Computed values

formula, symmetry, theory, result
ScMgZn10, Pmmm, r²SCAN, ρ × λ (worst axis) 20.1 ×10⁻¹⁶ Ω m²
K2Ag2TiS4, C222, r2SCAN+rVV10 shifted to the HSE06 gap, long-wavelength refractive index 2.25; electronic dielectric constant 5.05; refractive index at a wavelength of 589 nm 2.40; long-wavelength Δn 0.042; Δn(589 nm) 0.044; direct absorption edge (α = 1 μm⁻¹) 2.90 eV